Computed values

At the r2SCAN+D3(BJ) level, a neutral gallium monovacancy (7-fold site) in Sr3Ag2Ga7 [C2/m] (simulation box of 36 atoms) shows a density of states N(E) averaged over approximately EF ± 0.4 eV of 0.371 states/eV per atom.
At the r2SCAN meta-GGA level, neutral antisite aluminum on the nickel sublattice in Ni2ZnAl2 [P4/mbm] (simulation box of 30 atoms) shows a density of states N(E) averaged over approximately EF ± 0.4 eV of 0.243 states/eV per atom.
At the r2SCAN meta-GGA level, Ta substituting for Zr in Zr2Fe2In [P4/mbm] (1 in 12) shows a density of states N(E) averaged over approximately EF ± 0.4 eV of 0.704 states/eV per atom, a spin polarization ratio near the Fermi energy of -8.58 %, a net spin magnetisation per cell of 20.51 μB and a largest local spin magnetic moment μ_spin of 2.355 μB.
At the DFT (PBEsol) level, Pd8InSn2 [Immm] shows a density of states N(E) averaged over approximately EF ± 0.4 eV of 0.343 states/eV per atom.
According to OFR2, TaV3CrRh [Pm] has a density of states N(E) averaged over approximately EF ± 0.4 eV of 0.748 states/eV per atom.
According to PBEsol+D3, barium incorporated on the strontium sublattice in SrCuBi [P4/nmm] (dopant: Ba, 25%) has a density of states N(E) averaged over approximately EF ± 0.4 eV of 0.148 states/eV per atom.
At the HSE06 hybrid DFT level, Pt2Sn3 [P63/mmc] shows a density of states N(E) averaged over approximately EF ± 0.4 eV of 0.264 states/eV per atom.
At the r2SCAN+SOC level, a neutral zinc monovacancy in Ir7Zn [Fm-3m] (simulation box of 32 atoms) shows a density of states N(E) averaged over approximately EF ± 0.4 eV of 0.849 states/eV per atom.
According to r2SCAN meta-GGA, YScMn2CSi2 [Cm] has a density of states N(E) averaged over approximately EF ± 0.4 eV of 0.508 states/eV per atom, a spin polarization ratio near the Fermi energy of -6.45 % and a largest local spin magnetic moment μ_spin of 1.850 μB.
According to DFT-LDA, a neutral lanthanum monovacancy (8-fold site) in La3YGa4 [P4/mmm] (simulation box of 32 atoms) has a density of states N(E) averaged over approximately EF ± 0.4 eV of 0.677 states/eV per atom.
At the optPBE-vdW level, neutral antisite cobalt on the nickel sublattice (site 5 of 5) in Co3Ni5 [Pmm2] (simulation box of 32 atoms) shows a density of states N(E) averaged over approximately EF ± 0.4 eV of 1.236 states/eV per atom, a spin polarization ratio near the Fermi energy of -64.56 %, a net spin magnetisation per cell of 32.61 μB and a largest local spin magnetic moment μ_spin of 1.661 μB.
At the DFT (PBEsol) level, a neutral antimony monovacancy in Ti6PdSb2 [P31m] (simulation box of 27 atoms) shows a density of states N(E) averaged over approximately EF ± 0.4 eV of 1.137 states/eV per atom.